DFT results

nitrided 4H-SiC(112̄0)/SiO₂ stack, Si atom (bonded to 4 O at 1.60 to 1.64 Å; 6.1 Å from the defect's centre; 3.5 Å into the amorphous SiO2 from the other interface) at interstitial H (charge +1; 3.1 Å into the amorphous SiO2 from the interface) in a stack | r²SCAN ΔSCF on HSE06 geometries (remark: atoms' shifts narrowly missed their lab check; one small model of the interface; the frozen core made Si's shifts 12% too large in test molecules) | ΔE_B(Si 2p) relative to the same atom in the defect-free system 0.48 eV